Within DFT (PBEsol), substitutional indium on the germanium site in β-germanium nitride (1 out of 12) is found to have a unit-cell edge length a of 8.214 Å, a c of 3.127 Å, an average of the 4 shortest interatomic distances from the doping site of 2.041 Å and a ΔV_atom/V_atom of 3.207 %.
Sn3Ge (#15) was studied in DFT (PBEsol), where its DOS near E_F (about ±0.2 eV) equals 0.502 states/eV per atom.
the (110) L10 AuCu surface (film 8.0 angstroms in thickness) was studied in r2SCAN meta-GGA, where its E_vac − E_F equals 4.9 eV.
Within SevenNet-l3i5 (machine-learned potential), LaOH (#129) is found to have an E_form of -2.2 eV atom⁻¹.
yttrium hexaboride (YB6) (#221) was studied in DFT (PBE), where its DOS near E_F (about ±0.4 eV) equals 0.119 states/eV per atom.
A 2D form of PtSeTe (#156) (N = 2 layers) was studied in r2SCAN meta-GGA, where its DOS near E_F (about ±0.2 eV) equals 0.209 states/eV per atom.
Within Stillinger-Weber (force field), Zn2Cd2TeSe2S (#3) is found to have a VRH shear modulus G of 30.95 GPa, a modulus of elasticity (Hill average) of 79.68 GPa, a highest Gamma-point phonon wavenumber of the calculated cell of 402.9 cm⁻¹, a mixing energy relative to Zn4TeSe2S and Cd4TeSe2S in the P-42m structure of 13.29 meV/atom, a Poisson's ratio (Voigt–Reuss–Hill average) of 0.287 and a longitudinal wave speed c_L in a polycrystal of 4.381 km/s.
Within AM05, the (100) MoSi2-type Ti2Pd surface (#139) (film 6.2 angstroms in thickness) is found to have an E_vac − E_F of 3.1 eV.
Within DFT (PBEsol), Si8Ge7S (R3m) (far pair) (remark: doubtful: the reference from which the result counts may be unsound) is found to have a defect–defect interaction energy (negative if attractive) of 0.399 eV.
VGe2 (P6222) was studied in DFT (PBEsol), where its V/N equals 14 A^3/atom.
Within EAM (force field), the (101) TiMo5 surface (#123) (film 9.0 angstroms in thickness) is found to have a surface energy σ of 2.3 J m-2.
Within DFT (PBE), Ni2GeSi (#31) is found to have a DOS near E_F (about ±0.2 eV) of 0.277 states/eV per atom, a VRH shear modulus G of 70.71 GPa and a modulus of elasticity (Hill average) of 183.0 GPa.
Ga3Al3P2As4 (#156) was studied in DFT (PBEsol), where its unit-cell edge length a equals 3.947 Å and its c equals 19.51 Å.
K2NaAu3Sb2 (R-3m) was studied in PET-MAD-S 1.6 (machine-learned potential) (remark: doubtful: the cell and its end members may not have kept one structure), where its mixing energy relative to K3Au3Sb2 and Na3Au3Sb2 in the R-3m structure equals 49.37 meV/atom.
Cd substituting for Na in NaAu2 (Fd-3m) (1 in 8) was studied in DFT (PBE), where its substitution energy E_sub equals 0.7 eV.
Within r²SCAN+rVV10, substitutional lead on the bismuth site (site 2 of 2) in a sheet of Bi2InSbS2Te4 (1 out of 4) (remark: doubtful: it includes the strain energy of another functional's geometry) is found to have a substitution energy E_sub of 0.4 eV.